At the PBEsol, of the electrons alone, at long wavelengths level, NdCuO₂ (#194) shows an index of refraction of 2.251 and an optical birefringence of 0.120.